Ni(CH₂CHCH₂)₂ on Al/Ni-terminated NiAl(110) | detailed balance with unit sticking on rev-vdW-DF2 (remark: this method missed its lab check on binding energies) | common logarithm of the desorption rate coefficient k_des in s⁻¹ at 200 °C: 7.8 | common logarithm of the desorption rate coefficient k_des in s⁻¹ at 300 °C: 9.5 | common logarithm of the desorption rate coefficient k_des in s⁻¹ at 400 °C: 10.7
AlClI2 adsorbed on Al-terminated θ-CuAl2(001) | detailed balance with unit sticking on optB88-vdW//rev-vdW-DF2 (remark: the same calculation in rev-vdW-DF2 missed its lab check on binding energies) | common logarithm of the desorption rate coefficient k_des in s⁻¹ at 200 °C: -5.6 | common logarithm of the desorption rate coefficient k_des in s⁻¹ at 300 °C: -1.7 | common logarithm of the desorption rate coefficient k_des in s⁻¹ at 400 °C: 1.0
CH₂CCH₂ adsorbed on Si-terminated IrSi(011) (axes b < a < c) | detailed balance with unit sticking on rev-vdW-DF2 (remark: this method missed its lab check on binding energies) | common logarithm of the desorption rate coefficient k_des in s⁻¹ at 200 °C: -1.0 | common logarithm of the desorption rate coefficient k_des in s⁻¹ at 300 °C: 2.3 | common logarithm of the desorption rate coefficient k_des in s⁻¹ at 400 °C: 4.6
Ir(111) with adsorbed HCOOH | detailed balance with unit sticking on optB88-vdW//rev-vdW-DF2 (remark: the same calculation in rev-vdW-DF2 missed its lab check on binding energies) | common logarithm of the desorption rate coefficient k_des in s⁻¹ at 200 °C: 9.0 | common logarithm of the desorption rate coefficient k_des in s⁻¹ at 300 °C: 10.3 | common logarithm of the desorption rate coefficient k_des in s⁻¹ at 400 °C: 11.2
O₂ on the Si-terminated C49-TiSi₂(021) surface (a < c < b) | detailed balance with unit sticking on optB88-vdW//rev-vdW-DF2 (remark: the same calculation in rev-vdW-DF2 missed its lab check on binding energies; some starts fell apart, so it may be short-lived) | common logarithm of the desorption rate coefficient k_des in s⁻¹ at 200 °C: -13.7 | common logarithm of the desorption rate coefficient k_des in s⁻¹ at 300 °C: -8.5 | common logarithm of the desorption rate coefficient k_des in s⁻¹ at 400 °C: -4.8
Mo(110) with adsorbed BF₃ | detailed balance with unit sticking on r²SCAN+rVV10//rev-vdW-DF2 (remark: the same calculation in rev-vdW-DF2 missed its lab check on binding energies) | common logarithm of the desorption rate coefficient k_des in s⁻¹ at 200 °C: 7.1 | common logarithm of the desorption rate coefficient k_des in s⁻¹ at 300 °C: 8.7 | common logarithm of the desorption rate coefficient k_des in s⁻¹ at 400 °C: 9.7
chd adsorbed on Si-terminated Mo5Si3(110), chd: 1,3-cyclohexadiene | detailed balance with unit sticking on rev-vdW-DF2 (remark: this method missed its lab check on binding energies) | common logarithm of the desorption rate coefficient k_des in s⁻¹ at 200 °C: -0.4 | common logarithm of the desorption rate coefficient k_des in s⁻¹ at 300 °C: 2.9 | common logarithm of the desorption rate coefficient k_des in s⁻¹ at 400 °C: 5.2
AlClF₂ on Al/Co-terminated CoAl(110) | detailed balance with unit sticking on r²SCAN+rVV10//rev-vdW-DF2 (remark: the same calculation in rev-vdW-DF2 missed its lab check on binding energies; the slab's lower magnetic state isn't used) | common logarithm of the desorption rate coefficient k_des in s⁻¹ at 200 °C: -6.4 | common logarithm of the desorption rate coefficient k_des in s⁻¹ at 300 °C: -2.3 | common logarithm of the desorption rate coefficient k_des in s⁻¹ at 400 °C: 0.5